Calculated properties

Within PBE0-D3(BJ)/SMD//B3LYP-D4 with no outer waters, the aqueous conversion of [RuO2(C6H6O7)(H2O)] (trigonal bipyramidal, triplet, ligand bound by 1 alcohol O and 1 carboxyl O, protonated at carboxyl O ×2) to [RuO2(C6H6O7)(H2O)2] (octahedral, triplet, ligand bound by 1 alcohol O and 1 carboxyl O, protonated at carboxyl O ×2) (balanced by liquid water; ligand, in any protonation state: citrate) (remark: not checked against measurements) is found to have a standard Gibbs free energy change at 25 °C of 26.0 kJ mol⁻¹.
Within LC-ωPBE-D3(BJ)/SMD//B3LYP-D4 with no outer waters, the aqueous conversion of [La(C2H4NO2)2(H2O)5]⁺ (capped square antiprismatic, singlet, ligand bound by 2 amine N and 2 carboxyl O) to [La(C2H4NO2)2(H2O)6]⁺ (capped square antiprismatic, singlet, ligand bound by 1 amine N and 2 carboxyl O) (balanced by liquid water; ligand, in any protonation state: glycinate) (remark: not checked against measurements) is found to have a standard Gibbs free energy change at 25 °C of 21.0 kJ mol⁻¹.
the aqueous conversion of [Fe(C4H4O6)(OH)(H2O)3]⁻ (distorted trigonal bipyramidal, quintet, ligand bound by 1 carboxyl O, protonated at alcohol O ×2) to [Fe(C4H3O6)(H2O)3]⁻ (octahedral, quintet, ligand bound by 1 alcohol O, 1 alcohol OH and 1 carboxyl O, protonated at coordinated alcohol O) (balanced by liquid water; ligand, in any protonation state: L-tartrate) was studied in ωB97M-V/SMD//B3LYP-D4 with no outer waters (remark: not checked against measurements), where its standard Gibbs free energy change at 25 °C equals -0.2 kJ mol⁻¹.
the aqueous conversion of [Sn(C2H8NO)2(OH)2]²⁺ (distorted seesaw, singlet, ligand bound by 2 alcohol OH, protonated at amine N ×2 and coordinated alcohol O ×2) to [Sn(C2H7NO)(C2H8NO)(OH)]²⁺ (seesaw, singlet, ligand bound by 2 alcohol OH and 1 amine N, protonated at amine N and coordinated alcohol O ×2) (balanced by liquid water; ligand, in any protonation state: ethanolamine) was studied in LC-ωPBE-D3(BJ)/SMD//B3LYP-D4 with no outer waters (remark: not checked against measurements), where its standard Gibbs free energy change at 25 °C equals -1.3 kJ mol⁻¹.
Within LC-ωPBE-D3(BJ)/SMD//B3LYP-D4 with no outer waters, the aqueous conversion of [VO(C3H3O4)(C3H4O4)(OH)]⁺ (distorted octahedral, singlet, ligand bound by 4 carboxyl O, protonated at carboxyl O ×3) to [VO(C3H3O4)(C3H4O4)(OH)(H2O)2]⁺ (octahedral, singlet, ligand bound by 2 carboxyl O, protonated at carboxyl O ×3) (balanced by liquid water; ligand, in any protonation state: malonate) (remark: not checked against measurements) is found to have a standard Gibbs free energy change at 25 °C of 16.1 kJ mol⁻¹.
the aqueous conversion of [Cd(SO4)2(H2O)4]²⁻ (octahedral, singlet, ligand bound by 2 sulfuryl O) to [Cd(SO4)2(H2O)3]²⁻ (octahedral, singlet, ligand bound by 3 sulfuryl O) (balanced by liquid water; ligand, in any protonation state: sulfate) was studied in LC-ωPBE-D3(BJ)/SMD//B3LYP-D4 with no outer waters (remark: not checked against measurements), where its standard Gibbs free energy change at 25 °C equals 5.4 kJ mol⁻¹.
the aqueous conversion of [Hf(C9H6NO)(OH)3(H2O)] (distorted octahedral, singlet, ligand bound by 1 phenolic O and 1 ring N) to [Hf(C9H7NO)(OH)4(H2O)] (octahedral, singlet, ligand bound by 1 phenolic O, protonated at ring N) (balanced by liquid water; ligand, in any protonation state: 8-hydroxyquinolinate) was studied in r2SCAN-D4/SMD//B3LYP-D4 with no outer waters (remark: not checked against measurements), where its standard Gibbs free energy change at 25 °C equals 17.9 kJ mol⁻¹.
the aqueous conversion of [Cd(CH2N5)2(H2O)4] (distorted octahedral, singlet, ligand bound by 2 ring N) to [Cd(CH2N5)2(H2O)2] (tetrahedral, singlet, ligand bound by 2 ring N) (balanced by liquid water; ligand, in any protonation state: 5-aminotetrazolate) was studied in PBE0-D3(BJ)/SMD//B3LYP-D4 with no outer waters (remark: not checked against measurements), where its standard Gibbs free energy change at 25 °C equals 8.2 kJ mol⁻¹.
Within LC-ωPBE-D3(BJ)/SMD//B3LYP-D4 with no outer waters, the aqueous conversion of [TeOF(OH)2]⁻ (seesaw, singlet) to [TeO2F]⁻ (trigonal pyramidal, singlet) (liquid water as the balancing species) (remark: not checked against measurements) is found to have a standard Gibbs free energy change at 25 °C of 11.2 kJ mol⁻¹.
the aqueous conversion of [SiO(C7H4O3)(OH)2]²⁻ (tetrahedral, singlet, ligand bound by 1 phenolic O) to [Si(C7H4O3)(OH)4]²⁻ (trigonal bipyramidal, singlet, ligand bound by 1 phenolic O) (balanced by liquid water; ligand, in any protonation state: salicylate) was studied in PBE0-D3(BJ)/SMD//B3LYP-D4 with no outer waters (remark: not checked against measurements), where its standard Gibbs free energy change at 25 °C equals 11.6 kJ mol⁻¹.
Within LC-ωPBE-D3(BJ)/SMD//B3LYP-D4 with no outer waters, the aqueous conversion of [Zr(C6H10NO4)(OH)(H2O)2] (capped octahedral, singlet, ligand bound by 2 alcohol O, 1 amine N and 1 carboxyl O) to [Zr(C6H11NO4)(OH)2(H2O)] (pentagonal bipyramidal, singlet, ligand bound by 1 alcohol O, 1 alcohol OH, 1 amine N and 1 carboxyl O, protonated at coordinated alcohol O) (balanced by liquid water; ligand, in any protonation state: bicinate) (remark: not checked against measurements) is found to have a standard Gibbs free energy change at 25 °C of 0.0 kJ mol⁻¹.
Within PBE0-D3(BJ)/SMD//B3LYP-D4 with no outer waters, the aqueous conversion of [TiO(C4H6O5)(H2O)4]²⁺ (distorted octahedral, singlet, ligand bound by 1 carboxyl O, protonated at alcohol O and carboxyl O ×2) to [Ti(C4H4O5)(H2O)4]²⁺ (octahedral, singlet, ligand bound by 1 alcohol O and 1 carboxyl O, protonated at carboxyl O) (balanced by liquid water; ligand, in any protonation state: L-malate) (remark: not checked against measurements) is found to have a standard Gibbs free energy change at 25 °C of -16.3 kJ mol⁻¹.
the aqueous conversion of [Sr(NH2OH)(OH)(H2O)6]⁺ (dodecahedral, singlet, ligand bound by 1 amine N, protonated at O on N) to [Sr(NH2O)(H2O)7]⁺ (dodecahedral, singlet, ligand bound by 1 O on N) (balanced by liquid water; ligand, in any protonation state: hydroxylamine) was studied in PBE0-D3(BJ)/SMD//B3LYP-D4 with no outer waters (remark: not checked against measurements), where its standard Gibbs free energy change at 25 °C equals 8.0 kJ mol⁻¹.
Within LC-ωPBE-D3(BJ)/SMD//B3LYP-D4 with no outer waters, the aqueous conversion of [Ce(C4H5O6)(H2O)6]²⁺ (square antiprismatic, doublet, ligand bound by 1 alcohol OH and 1 carboxyl O, protonated at alcohol O, carboxyl O and coordinated alcohol O) to [Ce(C4H5O6)(H2O)6]²⁺ (capped square antiprismatic, doublet, ligand bound by 2 alcohol OH and 1 carboxyl O, protonated at carboxyl O and coordinated alcohol O ×2) (ligand, in any protonation state: L-tartrate) (remark: not checked against measurements) is found to have a standard Gibbs free energy change at 25 °C of 7.7 kJ mol⁻¹.
the aqueous conversion of [Hf(C2H5O2)(OH)5]²⁻ (octahedral, singlet, ligand bound by 1 alcohol O, protonated at alcohol O) to [Hf(C2H4O2)(OH)4]²⁻ (octahedral, singlet, ligand bound by 2 alcohol O) (balanced by liquid water; ligand, in any protonation state: ethylene glycol) was studied in r2SCAN-D4/SMD//B3LYP-D4 with no outer waters (remark: not checked against measurements), where its standard Gibbs free energy change at 25 °C equals -3.6 kJ mol⁻¹.
the aqueous conversion of [MoO2(C4H4O5)(OH)(H2O)]⁻ (octahedral, singlet, ligand bound by 1 alcohol O and 1 carboxyl O, protonated at carboxyl O) to [MoO2(C4H4O5)(OH)]⁻ (octahedral, singlet, ligand bound by 1 alcohol O and 2 carboxyl O, protonated at carboxyl O) (balanced by liquid water; ligand, in any protonation state: L-malate) was studied in ωB97M-V/SMD//B3LYP-D4 with 12 explicit outer waters and a learned potential's vibrations (remark: not checked against measurements; unsure by about 10 kJ/mol), where its standard Gibbs free energy change at 25 °C equals 5.0 kJ mol⁻¹.
the aqueous conversion of [Cd(C2H5O7P2)(H2O)4]⁻ (octahedral, singlet, ligand bound by 2 phosphoryl O, protonated at alcohol O and phosphoryl O) to [Cd(C2H5O7P2)(H2O)5]⁻ (capped trigonal prismatic, singlet, ligand bound by 2 phosphoryl O, protonated at alcohol O and phosphoryl O) (balanced by liquid water; ligand, in any protonation state: 1-hydroxyethane-1,1-diphosphonate) was studied in PBE0-D3(BJ)/SMD//B3LYP-D4 with no outer waters (remark: not checked against measurements), where its standard Gibbs free energy change at 25 °C equals 14.8 kJ mol⁻¹.
Within PBE0-D3(BJ)/SMD//B3LYP-D4 with no outer waters, the aqueous conversion of [Sn(NH2OH)2(H2O)2]²⁺ (distorted seesaw, singlet, ligand bound by 2 O on N, protonated at amine N ×2) to [Sn(NH2OH)2(H2O)3]²⁺ (square pyramidal, singlet, ligand bound by 2 O on N, protonated at amine N ×2) (balanced by liquid water; ligand, in any protonation state: hydroxylamine) (remark: not checked against measurements) is found to have a standard Gibbs free energy change at 25 °C of 3.9 kJ mol⁻¹.
the aqueous conversion of [TeO2(C6H4O2)(OH)2]²⁻ (octahedral, singlet, ligand bound by 2 phenolic O) to [TeO2(C6H5O2)(OH)3]²⁻ (octahedral, singlet, ligand bound by 1 phenolic O, protonated at phenolic O) (balanced by liquid water; ligand, in any protonation state: catecholate) was studied in ωB97M-V/SMD//B3LYP-D4 with no outer waters (remark: not checked against measurements), where its standard Gibbs free energy change at 25 °C equals 29.3 kJ mol⁻¹.
the aqueous conversion of [Pb(HPO4)(H2O)4] (roughly square pyramidal, singlet, ligand bound by 1 phosphoryl O, protonated at phosphoryl O) to [Pb(HPO4)(H2O)2] (trigonal pyramidal, singlet, ligand bound by 1 phosphoryl O, protonated at phosphoryl O) (balanced by liquid water; ligand, in any protonation state: phosphate) was studied in ωB97M-V/SMD//B3LYP-D4 with no outer waters (remark: not checked against measurements), where its standard Gibbs free energy change at 25 °C equals -16.9 kJ mol⁻¹.
the aqueous conversion of [Mn(H3SiO4)2(H2O)4] (octahedral, sextet, ligand bound by 2 O, protonated at O ×6) to [Mn(H3SiO4)2(H2O)2] (tetrahedral, sextet, ligand bound by 2 O, protonated at O ×6) (balanced by liquid water; ligand, in any protonation state: silicate) was studied in LC-ωPBE-D3(BJ)/SMD//B3LYP-D4 with no outer waters (remark: not checked against measurements), where its standard Gibbs free energy change at 25 °C equals 1.9 kJ mol⁻¹.
the aqueous conversion of [Y(C3H2O4)(OH)(H2O)4] (capped trigonal prismatic, singlet, ligand bound by 2 carboxyl O) to [Y(C3H2O4)(OH)(H2O)6] (dodecahedral, singlet, ligand bound by 1 carboxyl O) (balanced by liquid water; ligand, in any protonation state: malonate) was studied in ωB97M-V/SMD//B3LYP-D4 with 12 explicit outer waters and a learned potential's vibrations (remark: not checked against measurements; unsure by about 10 kJ/mol), where its standard Gibbs free energy change at 25 °C equals 4.0 kJ mol⁻¹.
Within ωB97M-V/SMD//B3LYP-D4 with 12 explicit outer waters and a learned potential's vibrations, the aqueous conversion of [Cd(C4H4O6)(H2O)5] (capped trigonal prismatic, singlet, ligand bound by 1 alcohol OH and 1 carboxyl O, protonated at alcohol O and coordinated alcohol O) to [Cd(C4H4O6)(H2O)4] (octahedral, singlet, ligand bound by 2 carboxyl O, protonated at alcohol O ×2) (balanced by liquid water; ligand, in any protonation state: L-tartrate) (remark: not checked against measurements; unsure by about 10 kJ/mol) is found to have a standard Gibbs free energy change at 25 °C of 17.0 kJ mol⁻¹.
Within ωB97M-V/SMD//B3LYP-D4 with 12 explicit outer waters and a learned potential's vibrations, the aqueous conversion of [Pt(C2H7NO)2]²⁺ (square planar, singlet, ligand bound by 2 alcohol OH and 2 amine N, protonated at coordinated alcohol O ×2) to [Pt(C2H7NO)2(H2O)2]²⁺ (square planar, singlet, ligand bound by 2 amine N, protonated at alcohol O ×2) (balanced by liquid water; ligand, in any protonation state: ethanolamine) (remark: not checked against measurements; unsure by about 10 kJ/mol) is found to have a standard Gibbs free energy change at 25 °C of 6.0 kJ mol⁻¹.
the aqueous conversion of [Hf(C3H2O4)(OH)(H2O)5]⁺ (square antiprismatic, singlet, ligand bound by 2 carboxyl O) to [Hf(C3H2O4)(OH)(H2O)4]⁺ (pentagonal bipyramidal, singlet, ligand bound by 2 carboxyl O) (balanced by liquid water; ligand, in any protonation state: malonate) was studied in ωB97M-V/SMD//B3LYP-D4 with no outer waters (remark: not checked against measurements), where its standard Gibbs free energy change at 25 °C equals -14.9 kJ mol⁻¹.
Within PBE0-D3(BJ)/SMD//B3LYP-D4 with no outer waters, the aqueous conversion of [AsO2(HPO4)(OH)]²⁻ (tetrahedral, singlet, ligand bound by 1 phosphoryl O, protonated at phosphoryl O) to [AsO(HPO4)(OH)3]²⁻ (trigonal bipyramidal, singlet, ligand bound by 1 phosphoryl O, protonated at phosphoryl O) (balanced by liquid water; ligand, in any protonation state: phosphate) (remark: not checked against measurements) is found to have a standard Gibbs free energy change at 25 °C of 23.5 kJ mol⁻¹.
Within PBE0-D3(BJ)/SMD//B3LYP-D4 with no outer waters, the aqueous conversion of [Hg(C2O4)(OH)(H2O)]⁻ (distorted seesaw, singlet, ligand bound by 2 carboxyl O) to [Hg(C2O4)(OH)]⁻ (T-shaped, singlet, ligand bound by 2 carboxyl O) (balanced by liquid water; ligand, in any protonation state: oxalate) (remark: not checked against measurements) is found to have a standard Gibbs free energy change at 25 °C of -8.3 kJ mol⁻¹.
Within LC-ωPBE-D3(BJ)/SMD//B3LYP-D4 with no outer waters, the aqueous conversion of [WO3(C2H4NO2)(C2H5NO2)]⁻ (distorted octahedral, singlet, ligand bound by 1 amine N and 2 carboxyl O, protonated at amine N) to [WO2(C2H4NO2)2(OH)]⁻ (octahedral, singlet, ligand bound by 2 amine N and 1 carboxyl O) (balanced by liquid water; ligand, in any protonation state: glycinate) (remark: not checked against measurements) is found to have a standard Gibbs free energy change at 25 °C of 12.0 kJ mol⁻¹.
Within LC-ωPBE-D3(BJ)/SMD//B3LYP-D4 with no outer waters, the aqueous conversion of [Zr(C6H5O)(OH)3(H2O)2] (distorted octahedral, singlet, ligand bound by 1 phenolic O) to [Zr(C6H5O)(OH)3(H2O)3] (pentagonal bipyramidal, singlet, ligand bound by 1 phenolic O) (balanced by liquid water; ligand, in any protonation state: phenolate) (remark: not checked against measurements) is found to have a standard Gibbs free energy change at 25 °C of 42.5 kJ mol⁻¹.
Within PBE0-D3(BJ)/SMD//B3LYP-D4 with no outer waters, the aqueous conversion of [CoBr(H2O)5]²⁺ (octahedral, singlet) to [CoBr(H2O)5]²⁺ (octahedral, quintet) (remark: not checked against measurements; a species may have a lower form) is found to have a standard Gibbs free energy change at 25 °C of -10.9 kJ mol⁻¹.
the aqueous conversion of [Y(C2H7O7P2)(H2O)6]²⁺ (square antiprismatic, singlet, ligand bound by 2 phosphoryl O, protonated at alcohol O and phosphoryl O ×3) to [Y(C2H7O7P2)(H2O)7]²⁺ (square antiprismatic, singlet, ligand bound by 1 phosphoryl O, protonated at alcohol O and phosphoryl O ×3) (balanced by liquid water; ligand, in any protonation state: 1-hydroxyethane-1,1-diphosphonate) was studied in ωB97M-V/SMD//B3LYP-D4 with 12 explicit outer waters and a learned potential's vibrations (remark: not checked against measurements; unsure by about 10 kJ/mol), where its standard Gibbs free energy change at 25 °C equals 7.0 kJ mol⁻¹.
Within ωB97M-V/SMD//B3LYP-D4 with no outer waters, the aqueous conversion of [WO2(H2SiO4)(H3SiO4)(OH)(H2O)]²⁻ (distorted octahedral, singlet, ligand bound by 2 O, protonated at O ×5) to [WO3(H3SiO4)2]²⁻ (trigonal bipyramidal, singlet, ligand bound by 2 O, protonated at O ×6) (balanced by liquid water; ligand, in any protonation state: silicate) (remark: not checked against measurements) is found to have a standard Gibbs free energy change at 25 °C of -5.5 kJ mol⁻¹.